Calculated properties

Formula & Case & Theory & Remark & Minimum H ion energy to give the threshold recoil (for any lasting damage) [eV] & Minimum He ion energy to give the threshold recoil (for any lasting damage) [eV] & Minimum B ion energy to give the threshold recoil (for any lasting damage) [eV] & Minimum F ion energy to give the threshold recoil (for any lasting damage) [eV] & Minimum Ar ion energy to give the threshold recoil (for any lasting damage) [eV] & Minimum As ion energy to give the threshold recoil (for any lasting damage) [eV] \\
\hline
HfO2 & recoiling Hf atom, monoclinic baddeleyite structure, axes a < b < c, β = 99°, bonded to 7 O, 192-atom cell at 0 K, kicked about 3° off [-100], 46° from pointing at a bonded neighbour, on a line that passes 0.9 Å from the O atom 3.4 Å ahead & r2SCAN molecular dynamics & this method missed its lab check in oxides; from the kinematics of one head-on collision with a free atom & 2010 & 522 & 208 & 129 & 74.9 & 53.8 \\